Calculated properties

We ran r2SCAN on ordered Si0.625Ge0.375 (Cm) and found that its calculated band gap is 0.43 eV. We ran AM05 on CsSnI3 (P4/mbm) and found that its calculated band gap is 0.63 eV.